Relaxed structures from a DFT study of interstitial O near the interface of HfO2/SiO2 on Si(001)

They can include metastable forms and reference structures, such as a clean host or a free molecule. Learned potentials proposed many of the starting structures, and made any amorphous part.

A periodic cell (H4Hf33O131Si122, charge -2), relaxed in r2SCAN:
290
Lattice="10.8885 0 0 0 10.8885 0 1.0762 -0.3654 37.9438" pbc="T T T"
O 2.9 2.719 0.22
O 8.335 8.116 0.201
Si 9.518 9.233 0.219
Si 4.098 3.824 0.278
Si 2.037 6.992 0.311
Si 4.115 9.363 0.381
Si 1.642 1.715 0.466
Si 7.573 1.785 0.538
Si 7.243 6.943 0.455
Si 9.234 3.578 0.592
Si 0.284 8.111 1.506
Si 2.869 0.027 1.621
Si 5.733 2.759 1.642
Si 8.545 0.007 1.68
Si 3.078 5.452 1.692
Si 5.664 8.181 1.696
Si 8.344 5.377 1.787
Si 0.136 2.769 1.867
Si 4.311 1.373 2.965
Si 9.812 6.797 2.98
Si 1.548 9.513 2.979
Si 7.062 9.576 3
Si 6.955 4.104 3.147
Si 1.597 4.175 3.057
Si 4.366 6.814 3.101
Si 9.804 1.298 3.185
Si 8.424 8.179 4.34
Si 5.664 0.028 4.364
Si 2.956 2.747 4.355
Si 8.371 2.714 4.433
Si 0.242 5.503 4.427
Si 2.935 8.194 4.371
Si 5.665 5.48 4.511
Si 0.28 10.839 4.474
Si 4.301 9.561 5.745
Si 1.621 1.391 5.766
Si 6.993 1.38 5.771
Si 4.262 4.105 5.783
Si 9.751 4.112 5.76
Si 1.581 6.868 5.772
Si 7.071 6.859 5.781
Si 9.743 9.519 5.776
Si 2.965 0.045 7.14
Si 8.374 0.023 7.103
Si 0.228 2.752 7.117
Si 5.643 2.757 7.12
Si 2.92 5.497 7.123
Si 8.403 5.478 7.144
Si 0.212 8.188 7.147
Si 5.674 8.215 7.122
Si 4.311 1.42 8.509
Si 9.717 1.401 8.465
Si 6.996 4.122 8.478
Si 1.56 4.153 8.481
Si 4.296 6.846 8.48
Si 9.741 6.847 8.523
Si 1.568 9.57 8.479
Si 7.029 9.583 8.492
Si 11.055 0.022 9.817
Si 2.95 2.829 9.828
Si 8.34 2.755 9.837
Si 2.947 8.228 9.839
Si 5.694 0.073 9.851
Si 5.649 5.488 9.852
Si 11.089 5.487 9.873
Si 8.363 8.218 9.871
Si 1.544 1.437 11.065
Si 9.654 4.149 11.187
Si 1.571 6.879 11.199
Si 6.975 6.867 11.223
Si 4.343 9.598 11.178
Si 7.012 1.417 11.277
Si 4.309 4.157 11.265
Si 9.693 9.591 11.258
Si 2.962 0.154 12.387
Si 11.023 2.716 12.412
Si 8.316 5.524 12.595
Si 2.95 5.579 12.584
Si 5.658 8.248 12.617
Si 11.097 8.234 12.569
Si 8.309 0.021 12.687
Si 5.668 2.792 12.662
Si 1.489 4.117 13.665
Si 1.647 9.69 13.719
Si 4.254 1.387 13.932
Si 9.738 1.41 13.922
Si 9.71 6.902 13.941
Si 4.215 7.005 14.029
Si 6.971 4.195 14.06
Si 6.968 9.553 14.148
Si 2.587 2.621 15.038
Si 0.525 0.277 15.122
Si 10.923 5.262 15.059
Si 8.69 3.043 15.225
Si 3.23 8.855 15.221
Si 5.06 10.472 15.244
Si 5.793 5.869 15.322
Si 8.212 7.942 15.476
O 1.54 1.479 15.571
O 9.832 4.158 15.64
O 7.043 6.837 15.725
H 0.849 5.882 16.123
O 2.993 3.529 16.316
O 11.123 10.311 16.482
H 5.353 0.011 16.64
O 8.161 2.306 16.576
O 5.003 5.635 16.721
O 2.412 8.739 16.659
O 8.834 8.229 16.963
Si 1.205 9.466 17.505
O 6.572 3.936 17.741
Si 2.567 3.561 17.889
O 9.988 6.066 17.931
Si 7.854 2.986 18.037
O 1.086 4.229 18.059
Si 5.303 4.877 18.126
Si 9.712 7.636 18.225
O 11.15 8.378 18.217
O 2.537 2.037 18.367
O 9.282 3.632 18.467
O 3.86 4.267 18.585
O 1.843 10.436 18.606
Si 10.511 4.699 18.665
O 7.289 1.936 19.085
O 5.835 5.806 19.315
Si 1.956 0.952 19.401
O 8.946 7.844 19.647
O 11.367 1.486 19.833
O 6.534 10.457 19.87
O 10.708 4.986 20.216
O 4.069 8.404 20.162
O 9.004 0.511 20.34
Si 7.407 0.866 20.295
O 2.918 0.837 20.668
Si 6.368 5.532 20.838
O 7.788 4.785 20.875
Si 10.275 1.242 20.994
Hf 5.705 9.121 21.047
O 3.205 6.088 21.265
Si 9.044 8.145 21.267
Si 3.249 7.72 21.395
O 6.336 7.019 21.48
O 5.31 4.565 21.614
O 10.298 8.992 21.643
O 6.989 1.484 21.718
O 1.819 8.295 21.743
O 9.879 2.609 21.842
Hf 9.572 4.699 21.795
O 7.719 8.925 21.894
O 10.897 0.415 22.234
Si 3.84 4.906 22.165
O 9.077 6.777 22.213
O 3.014 3.517 22.262
O 5.224 10.5 22.44
Hf 3.024 1.31 22.584
O 4.25 8.14 22.634
O 11.315 5.08 22.986
Hf 0.772 9.413 23.01
O 2.576 10.42 23.303
O 1.405 2.114 23.387
Hf 7.225 7.479 23.46
Hf 6.478 1.031 23.617
O 3.648 5.344 23.762
O 6.782 5.625 23.837
Hf 10.32 1.703 23.883
O 9.088 4.643 23.858
O 4.464 1.454 24.039
Hf 1.801 4.044 24.046
O 8.277 2.108 24.155
Hf 4.513 9.458 24.17
O 11.406 7.905 24.395
O 6.743 10.114 24.433
Hf 10.306 6.141 24.567
O 10.625 -0.127 24.662
O 5.705 3.698 24.711
O 5.615 7.759 24.677
O 8.651 7.492 24.847
Hf 7.647 3.931 25.013
O 10.985 3.097 25.22
Hf 5.152 5.773 25.205
O 1.254 5.572 25.378
O 2.901 9.019 25.368
O 6.364 1.42 25.727
O 2.658 3.053 25.659
Hf 4.564 2.502 25.949
Hf 1.891 7.384 26.002
O 4.849 10.085 26.189
O 6.847 5.864 26.429
O 3.692 6.616 26.413
O 9.732 5.884 26.513
O 8.668 9.619 26.511
Hf 6.793 10.493 26.569
O 1.533 0.732 26.697
Hf 10.482 10.42 26.664
O 4.772 4.41 26.896
Hf 8.283 7.447 26.879
O 9.952 1.417 27.007
O 7.671 3.507 27.003
O 1.053 9.036 26.956
Hf 3.017 10.353 27.003
Hf 0.935 2.662 27.054
O 4.225 1.264 27.552
O 6.635 8.568 27.575
O 1.693 6.744 28.004
O 10.311 3.748 28.145
O 2.229 3.821 28.14
O 9.865 7.747 28.125
O 7.193 0.868 28.203
Hf 6.431 4.756 28.232
Hf 8.748 2.324 28.303
Hf 3.353 5.502 28.26
Hf 9.997 5.693 28.747
O 8.055 5.934 28.686
O 2.762 9.427 28.773
O 5.19 6.339 28.875
O 10.625 10.276 28.89
Hf 11.623 8.416 28.962
O 4.725 3.447 29.166
Hf 5.499 1.557 29.3
O 1.169 1.789 29.331
Hf 5.781 8.284 29.366
O 7.283 3.274 29.492
O 5.219 10.276 29.503
Hf 2.679 3.002 30.001
O 3.725 1.215 30.227
O 9.344 1.791 30.226
O 2.899 5.214 30.231
O 11.035 6.857 30.167
O 7.396 8.188 30.379
Hf 10.969 0.516 30.516
Hf 3.37 10.097 30.57
O 9.637 4.51 30.752
O 1.186 9.234 30.839
O 4.439 8.38 30.961
O 5.994 2.181 31.373
Hf 8.014 3.103 31.397
O 1.251 3.627 31.515
O 1.869 0.641 31.76
O 3.721 3.419 31.918
Si 10.752 4.372 31.903
Si 7.785 8.35 31.93
O 7.153 4.807 32.067
Hf 11.258 7.762 32.092
O 9.98 -0.065 32.215
O 9.251 7.801 32.193
Hf 2.65 5.148 32.314
O 2.48 7.18 32.313
O 7.528 9.888 32.364
Si 4.896 2.507 32.52
O 11.353 5.716 32.57
O 8.039 1.641 32.718
O 6.607 7.503 32.768
O 3.345 9.777 32.813
Si 8.556 0.137 32.931
O 4.821 5.878 32.921
Hf 4.168 7.889 32.99
Si 2.755 0.383 33.084
O 4.179 1.174 33.093
O 10 3.47 33.069
Si 6.466 5.846 33.061
O 5.481 3.276 33.859
O 11.276 8.635 33.906
O 2.524 5.117 34.335
O 1.961 0.649 34.447
O 7.272 5.737 34.49
O 8.415 -0.025 34.575
Si 10.119 3.371 34.717
O 3.518 7.52 34.858
O 11.622 2.835 35.156
O 9.335 7.392 35.244
O 8.921 2.45 35.274
O 9.728 4.843 35.266
Si 10.842 8.051 35.322
O 3.566 2.452 35.438
Si 5.189 2.721 35.364
Si 8.569 5.978 35.438
Si 2.515 6.341 35.376
Si 7.926 1.187 35.523
O 6.311 1.518 35.495
Si 2.037 1.872 35.502
O 1.013 6.89 35.712
O 5.519 3.722 36.629
O 10.883 9.142 36.576
O 2.921 5.791 36.879
O 1.905 1.214 36.989
O 7.943 5.93 36.953
O 8.219 0.75 37.056
H 5.826 9.59 37.12
H 10.819 3.666 37.229
O 4.107 7.864 37.859

A periodic cell (H4Hf33O131Si122, charge -2), relaxed in r2SCAN:
290
Lattice="10.8885 0 0 0 10.8885 0 1.0762 -0.3654 37.9438" pbc="T T T"
O 2.882 2.754 0.199
O 8.338 8.14 0.248
Si 4.062 3.881 0.284
Si 9.489 9.288 0.262
Si 1.619 1.753 0.437
Si 2.024 7.056 0.372
Si 4.13 9.4 0.401
Si 7.227 6.985 0.504
Si 7.544 1.819 0.56
Si 9.219 3.602 0.6
Si 0.271 8.167 1.535
Si 2.862 0.068 1.604
Si 5.71 2.807 1.643
Si 8.52 0.046 1.711
Si 3.061 5.486 1.722
Si 5.659 8.218 1.737
Si 8.344 5.402 1.798
Si 0.128 2.79 1.864
Si 4.307 1.399 2.96
Si 9.818 6.816 2.989
Si 1.562 9.549 2.983
Si 7.063 9.598 3.033
Si 1.593 4.183 3.067
Si 4.371 6.829 3.122
Si 9.811 1.318 3.192
Si 6.958 4.123 3.15
Si 5.659 0.049 4.369
Si 8.376 2.728 4.43
Si 2.96 2.757 4.359
Si 0.245 5.514 4.431
Si 2.94 8.213 4.372
Si 8.432 8.189 4.352
Si 0.291 -0.032 4.475
Si 5.676 5.489 4.518
Si 4.313 9.564 5.744
Si 1.636 1.391 5.769
Si 7.009 1.385 5.765
Si 4.281 4.103 5.78
Si 9.761 4.114 5.758
Si 1.599 6.872 5.766
Si 7.087 6.858 5.785
Si 9.767 9.521 5.772
Si 2.977 0.036 7.138
Si 8.395 0.021 7.086
Si 0.241 2.747 7.106
Si 5.663 2.751 7.115
Si 2.943 5.497 7.108
Si 8.419 5.47 7.142
Si 0.234 8.184 7.141
Si 5.688 8.21 7.113
Si 4.341 1.396 8.493
Si 9.742 1.385 8.454
Si 1.591 4.139 8.451
Si 7.022 4.104 8.474
Si 4.324 6.83 8.473
Si 9.772 6.832 8.506
Si 1.597 9.549 8.48
Si 7.06 9.568 8.463
Si 5.725 0.037 9.825
Si 11.081 0.001 9.804
Si 8.366 2.729 9.828
Si 2.983 2.811 9.791
Si 5.677 5.466 9.842
Si 11.128 5.464 9.839
Si 2.978 8.198 9.838
Si 8.392 8.201 9.839
Si 1.592 1.414 11.027
Si 9.709 4.121 11.148
Si 4.338 4.117 11.24
Si 1.606 6.828 11.187
Si 7.022 6.845 11.192
Si 4.399 9.551 11.165
Si 9.72 9.557 11.232
Si 7.036 1.371 11.252
Si 3.025 0.133 12.333
Si 11.079 2.691 12.373
Si 8.387 5.505 12.539
Si 11.126 8.189 12.53
Si 5.687 2.737 12.628
Si 2.981 5.513 12.574
Si 5.711 8.188 12.616
Si 8.332 -0.027 12.659
Si 1.716 9.638 13.618
Si 1.537 4.048 13.683
Si 9.79 1.366 13.843
Si 4.284 1.335 13.928
Si 7.048 4.145 13.945
Si 9.765 6.857 13.929
Si 4.279 6.898 14.015
Si 7.019 9.499 14.147
Si 0.546 0.177 15.013
Si 2.593 2.514 15.065
Si 8.745 3.008 15.124
Si 10.97 5.212 15.056
Si 3.278 8.764 15.118
Si 5.09 10.401 15.215
Si 5.881 5.727 15.278
Si 8.25 7.862 15.472
O 1.547 1.352 15.574
O 9.861 4.114 15.611
O 7.058 6.776 15.682
H 0.867 5.817 16.153
O 11.051 10.081 16.265
O 8.153 2.253 16.423
O 2.989 3.398 16.358
O 2.41 8.576 16.516
H 5.348 -0.075 16.622
O 5.239 5.266 16.684
O 8.847 8.06 16.983
Si 1.167 9.299 17.304
Si 2.598 3.426 17.944
Si 7.922 2.649 17.988
O 6.49 3.412 18.025
O 9.995 5.88 17.993
O 1.089 4.039 18.098
O 11.206 8.191 18.089
Si 5.39 4.594 18.151
Si 9.765 7.468 18.212
O 1.774 10.37 18.3
O 2.672 1.904 18.431
O 9.278 3.428 18.445
O 3.865 4.22 18.591
Si 10.505 4.489 18.698
O 7.687 1.284 18.765
O 6.04 5.588 19.24
Si 1.974 0.738 19.288
O 9.102 7.763 19.664
O 11.433 1.363 19.787
O 6.779 9.955 19.825
Si 7.636 0.411 20.126
O 10.705 4.743 20.258
O 2.832 0.234 20.526
O 9.225 0.189 20.491
Si 6.465 5.204 20.789
Si 10.457 1.065 21.041
O 7.888 4.493 21.007
Hf 5.96 8.709 21.173
Si 9.227 8.028 21.279
O 7.09 1.228 21.391
O 3.122 2.846 21.41
O 5.311 4.253 21.365
O 6.522 6.67 21.465
O 4.151 7.946 21.573
O 3.053 5.531 21.722
O 10.38 9.004 21.692
O 10.018 2.41 21.904
Hf 9.696 4.514 21.912
Si 3.841 4.139 21.997
O 7.867 8.621 22.002
O 9.331 6.621 22.13
O 11.351 0.369 22.232
O 1.625 7.716 22.175
Hf 2.757 1.07 22.327
Si 3.052 7.041 22.343
O 5.622 10.083 22.446
Hf 0.801 9.225 23.151
Hf 6.653 0.994 23.288
O 4.494 1.127 23.325
O 11.236 4.89 23.254
O 2.653 10.046 23.303
Hf 7.507 6.902 23.382
O 1.568 2.205 23.508
O 6.08 2.853 23.624
O 3.745 4.029 23.68
O 6.398 5.326 23.847
Hf 10.502 1.63 23.985
O 8.798 4.894 23.954
O 3.324 6.888 23.995
O 8.463 1.879 24.125
O 5.834 7.859 24.081
Hf 4.534 9.75 24.195
Hf 1.787 4.033 24.426
O 10.784 -0.184 24.74
O 11.468 7.879 24.683
Hf 10.307 6.133 24.791
O 6.383 10.396 24.814
Hf 7.368 3.667 24.9
O 8.713 7.571 24.854
Hf 4.533 2.425 25.117
Hf 5.059 6.169 25.071
O 11.018 3.04 25.364
O 3.845 0.443 25.457
O 1.211 5.566 25.659
O 6.309 1.788 25.841
O 5.52 4.225 25.916
O 3.677 8.808 25.918
O 2.719 3.041 25.961
Hf 2.14 7.377 26.061
O 6.622 6.471 26.422
O 3.675 6.046 26.54
O 9.664 6.051 26.647
O 8.61 9.841 26.596
Hf 6.715 -0.057 26.79
Hf 10.525 10.454 26.817
O 7.907 3.756 26.908
Hf 8.244 7.728 26.878
O 1.527 0.771 27.009
O 1.277 9.123 26.959
O 9.976 1.473 27.128
Hf 3.096 10.457 27.073
Hf 0.987 2.69 27.257
O 4.868 0.464 27.744
O 6.502 8.911 27.659
Hf 6.48 4.92 27.862
O 1.933 6.933 28.139
O 9.958 7.962 28.095
O 10.389 3.962 28.236
O 7.341 1.13 28.308
Hf 8.849 2.569 28.356
O 2.248 3.817 28.4
O 4.904 3.697 28.527
Hf 3.382 5.515 28.539
O 7.975 6.192 28.603
Hf 9.904 5.889 28.765
O 5.185 6.445 28.888
O 10.641 10.356 28.914
Hf 0.83 8.526 29.04
O 2.812 9.628 29.017
Hf 5.578 1.853 29.184
O 0.938 1.9 29.429
O 7.292 3.511 29.437
Hf 5.787 8.364 29.46
O 3.717 1.487 29.951
O 5.496 10.45 30.034
Hf 2.391 2.984 30.245
O 11.035 6.944 30.181
O 9.276 1.92 30.3
O 2.913 5.14 30.452
O 7.401 8.168 30.453
Hf 10.875 0.524 30.607
Hf 3.648 10.348 30.637
O 9.513 4.668 30.809
O 4.387 8.395 30.984
O 11.75 9.369 30.958
O 5.84 2.497 31.267
Hf 7.907 3.239 31.378
O 1.932 0.848 31.686
O 1.056 3.692 31.695
Si 10.569 4.493 31.999
Si 7.708 8.397 32.013
O 3.497 3.382 32.138
O 7.075 4.922 32.136
Hf 11.143 7.854 32.156
O 9.875 0.124 32.325
O 2.365 7.21 32.346
O 9.157 7.828 32.324
O 7.465 9.943 32.393
Si 4.833 2.59 32.535
Hf 2.488 5.184 32.485
O 7.791 1.724 32.683
O 11.221 5.799 32.684
O 6.496 7.587 32.841
O 3.222 9.832 32.798
Si 8.401 0.265 32.949
O 4.249 1.125 32.965
O 4.724 5.929 33.022
Hf 4.059 7.935 32.983
Si 2.737 0.47 33.053
O 9.786 3.575 33.129
Si 6.372 5.93 33.137
O 5.447 3.307 33.88
O 11.212 8.72 33.972
O 1.928 0.771 34.392
O 2.418 5.184 34.476
O 8.272 0.084 34.589
O 7.191 5.824 34.562
Si 9.991 3.446 34.764
O 3.42 7.614 34.891
O 11.509 2.886 35.147
O 8.796 2.534 35.341
O 9.654 4.918 35.343
O 9.265 7.472 35.313
O 3.491 2.546 35.405
Si 5.116 2.805 35.392
Si 10.77 8.138 35.383
Si 1.959 1.966 35.481
Si 8.495 6.059 35.496
Si 2.441 6.45 35.464
Si 7.816 1.258 35.582
O 6.202 1.585 35.594
O 11.828 6.99 35.813
O 5.444 3.828 36.637
O 10.811 9.243 36.625
O 2.869 5.871 36.944
O 1.867 1.281 36.961
O 7.875 5.997 37.011
O 8.161 0.777 37.091
H 5.853 9.6 37.133
H 10.808 3.684 37.238
O 4.121 7.896 37.901

A periodic cell (H4Hf33O131Si122), relaxed in r2SCAN:
290
Lattice="10.8885 0 0 0 10.8885 0 1.0762 -0.3654 37.9438" pbc="T T T"
O 2.851 2.739 0.129
O 8.315 8.122 0.184
Si 9.461 9.276 0.248
Si 4.032 3.862 0.272
Si 1.59 1.74 0.406
Si 2.006 7.054 0.359
Si 4.103 9.395 0.396
Si 7.202 6.978 0.487
Si 7.513 1.807 0.556
Si 9.184 3.589 0.586
Si 0.244 8.156 1.524
Si 2.829 0.06 1.595
Si 5.676 2.791 1.637
Si 8.488 0.03 1.7
Si 3.032 5.473 1.705
Si 5.633 8.207 1.725
Si 0.102 2.777 1.839
Si 8.313 5.394 1.784
Si 4.272 1.388 2.958
Si 9.787 6.806 2.982
Si 1.531 9.541 2.98
Si 7.034 9.585 3.029
Si 6.928 4.114 3.143
Si 1.562 4.171 3.054
Si 4.344 6.817 3.112
Si 9.785 1.307 3.179
Si 5.63 0.04 4.366
Si 8.349 2.718 4.425
Si 2.929 2.751 4.358
Si 0.216 5.503 4.425
Si 2.913 8.202 4.369
Si 8.405 8.179 4.351
Si 0.26 -0.039 4.475
Si 5.647 5.481 4.516
Si 4.285 9.556 5.746
Si 1.607 1.386 5.771
Si 6.98 1.377 5.766
Si 4.251 4.096 5.783
Si 9.733 4.105 5.758
Si 1.569 6.86 5.766
Si 7.059 6.85 5.787
Si 9.735 9.513 5.777
Si 2.951 0.032 7.143
Si 8.362 0.012 7.096
Si 0.214 2.742 7.114
Si 5.635 2.745 7.121
Si 2.911 5.487 7.117
Si 8.393 5.465 7.146
Si 0.205 8.175 7.146
Si 5.662 8.205 7.12
Si 4.313 1.396 8.507
Si 9.716 1.377 8.46
Si 1.562 4.131 8.472
Si 6.996 4.099 8.481
Si 4.293 6.825 8.477
Si 9.743 6.825 8.52
Si 1.568 9.545 8.484
Si 7.027 9.563 8.485
Si 5.694 0.041 9.849
Si 11.055 -0.004 9.816
Si 8.345 2.724 9.835
Si 2.952 2.801 9.82
Si 5.647 5.463 9.847
Si 2.95 8.197 9.842
Si 11.099 5.46 9.865
Si 8.367 8.196 9.861
Si 1.558 1.4 11.061
Si 9.683 4.104 11.174
Si 1.582 6.837 11.202
Si 6.988 6.836 11.207
Si 4.353 9.557 11.182
Si 7.024 1.374 11.271
Si 4.313 4.122 11.257
Si 9.703 9.555 11.254
Si 2.969 0.109 12.387
Si 11.052 2.676 12.418
Si 5.673 2.744 12.64
Si 2.96 5.531 12.59
Si 8.345 5.484 12.555
Si 5.679 8.203 12.616
Si 11.108 8.191 12.565
Si 8.325 -0.021 12.685
Si 1.519 4.061 13.697
Si 1.668 9.628 13.726
Si 4.276 1.335 13.925
Si 9.776 1.349 13.918
Si 9.731 6.837 13.925
Si 7.017 4.14 13.997
Si 4.251 6.938 14.028
Si 6.998 9.501 14.148
Si 0.552 0.204 15.14
Si 2.612 2.539 15.053
Si 10.932 5.201 15.068
Si 8.717 2.993 15.181
Si 3.275 8.791 15.204
Si 5.089 10.42 15.232
Si 5.854 5.778 15.274
Si 8.235 7.863 15.456
O 1.564 1.404 15.603
O 9.835 4.106 15.673
O 7.054 6.778 15.754
H 0.829 5.827 16.155
O 3.027 3.379 16.381
O 8.143 2.23 16.508
O 11.176 10.252 16.529
H 5.361 -0.04 16.635
O 5.11 5.38 16.664
O 2.479 8.667 16.666
O 8.898 8.113 16.949
Si 1.269 9.381 17.505
Si 2.58 3.431 17.934
O 6.46 3.566 17.948
Si 7.853 2.744 18.017
O 10.018 5.942 18.015
O 1.059 4.023 18.08
Si 5.303 4.687 18.1
Si 9.78 7.535 18.193
O 11.221 8.268 18.21
O 2.676 1.939 18.525
O 9.226 3.491 18.488
O 3.811 4.264 18.61
O 1.94 10.303 18.649
Si 10.491 4.52 18.657
O 7.488 1.51 18.969
O 5.933 5.68 19.216
Si 2.064 0.802 19.475
O 9.017 7.804 19.63
O 0.572 1.338 19.871
O 6.699 10.09 19.976
O 10.707 4.739 20.238
Si 7.561 0.562 20.259
O 9.156 0.271 20.469
Si 6.376 5.265 20.727
O 2.954 0.595 20.802
O 7.825 4.598 20.962
Si 10.422 1.065 21.054
Si 9.206 8.034 21.225
O 5.223 4.244 21.287
Hf 5.996 8.814 21.286
O 6.419 6.732 21.443
O 7.088 1.231 21.646
O 10.36 8.999 21.631
O 3.194 5.771 21.682
Hf 9.657 4.476 21.818
O 10.023 2.424 21.924
O 4.151 8.233 21.863
O 2.84 3.153 22.113
Si 3.876 4.378 22.144
O 9.332 6.612 22.064
O 7.865 8.605 22.071
O 1.551 7.721 22.159
O 11.163 0.318 22.301
Si 3.016 7.206 22.378
O 5.421 10.262 22.578
Hf 3.111 1.04 22.717
Hf 0.72 9.248 23.14
O 11.234 4.802 23.165
Hf 7.622 6.746 23.329
O 2.622 9.971 23.286
O 6.662 3.718 23.379
Hf 6.554 0.866 23.514
O 6.338 5.106 23.534
O 4.802 1.851 23.58
O 1.643 1.846 23.772
O 3.847 4.574 23.824
Hf 10.514 1.507 23.955
O 8.783 4.962 23.98
O 5.885 7.595 24.039
O 8.5 1.799 24.089
O 3.355 7.221 24.053
Hf 1.849 3.86 24.168
Hf 4.449 9.216 24.157
Hf 10.433 6.061 24.734
O 11.489 7.84 24.675
O 10.716 10.582 24.738
O 8.767 7.526 24.787
O 6.233 10.144 24.888
Hf 5.038 5.901 25.003
O 3.726 0.298 25.141
Hf 7.722 3.429 25.072
O 10.975 3.073 25.262
O 1.382 5.488 25.46
O 6.583 1.649 25.551
Hf 4.547 2.214 25.698
O 2.725 3.036 25.898
O 5.692 4.032 25.852
Hf 2.169 7.325 26.024
O 3.734 8.755 26.065
O 6.721 6.284 26.276
O 3.762 5.993 26.499
O 8.626 9.792 26.522
O 9.782 5.99 26.6
Hf 6.839 -0.235 26.756
Hf 8.308 7.61 26.787
Hf 10.544 10.433 26.811
O 1.471 0.784 26.876
O 1.299 9.124 26.893
Hf 3.04 10.478 26.941
O 8.017 3.745 27.019
O 9.931 1.463 27.057
Hf 0.944 2.721 27.164
O 4.707 0.932 27.369
O 6.525 8.816 27.555
Hf 6.53 4.915 27.851
O 9.986 7.942 28.014
O 1.966 6.897 28.08
O 7.291 1.127 28.203
O 10.414 3.919 28.222
O 2.257 3.767 28.333
Hf 8.904 2.485 28.446
O 4.927 3.674 28.392
Hf 3.393 5.454 28.505
O 8.014 6.196 28.535
Hf 9.944 5.852 28.751
O 5.224 6.393 28.832
O 2.767 9.714 28.914
O 10.621 10.329 28.883
Hf 0.84 8.505 28.992
Hf 5.609 1.894 29.189
O 0.902 1.859 29.363
O 7.286 3.442 29.442
Hf 5.775 8.32 29.384
O 5.423 10.478 29.642
O 3.738 1.512 29.903
O 11.063 6.921 30.111
Hf 2.342 2.948 30.214
O 9.278 1.871 30.335
O 2.927 5.086 30.389
O 7.378 8.189 30.381
Hf 3.641 10.369 30.536
Hf 10.894 0.471 30.613
O 9.512 4.663 30.738
O 4.428 8.472 30.899
O 0.878 9.348 30.903
O 5.827 2.505 31.248
Hf 7.899 3.234 31.425
O 1.934 0.851 31.608
O 1.034 3.688 31.648
Si 10.553 4.497 31.954
Si 7.695 8.389 31.952
O 3.467 3.356 32.1
O 7.06 4.926 32.093
Hf 11.143 7.852 32.149
O 2.382 7.198 32.245
O 9.153 7.822 32.219
O 9.866 0.079 32.301
O 7.447 9.937 32.322
Si 4.81 2.585 32.52
Hf 2.492 5.171 32.464
O 7.775 1.688 32.649
O 11.215 5.802 32.628
O 3.191 9.822 32.696
O 6.481 7.581 32.769
Si 8.389 0.232 32.937
O 4.25 1.092 32.88
Si 2.732 0.459 32.997
O 4.706 5.93 32.955
Hf 4.041 7.938 32.953
O 9.736 3.584 33.06
Si 6.355 5.929 33.108
O 5.427 3.301 33.849
O 11.187 8.709 33.933
O 1.911 0.766 34.317
O 2.414 5.196 34.425
O 7.164 5.83 34.522
O 8.241 0.049 34.56
Si 9.962 3.43 34.722
O 3.392 7.616 34.812
O 11.489 2.874 35.059
O 9.242 7.46 35.243
O 3.469 2.533 35.325
O 8.769 2.502 35.253
O 9.62 4.906 35.276
Si 1.938 1.951 35.438
Si 5.096 2.79 35.377
Si 2.423 6.451 35.441
Si 10.739 8.133 35.364
O 6.179 1.562 35.532
Si 8.47 6.054 35.475
Si 7.792 1.234 35.562
O 11.805 6.976 35.741
O 5.426 3.809 36.61
O 10.793 9.228 36.594
O 1.846 1.269 36.906
O 2.862 5.887 36.903
O 7.856 5.989 36.978
O 8.145 0.781 37.062
H 5.827 9.601 37.128
H 10.747 3.647 37.202
O 4.097 7.893 37.864
